Computed values

r2SCAN gives Rh2 Se4 Zn1 (#227) an E_f of -0.60 eV/atom.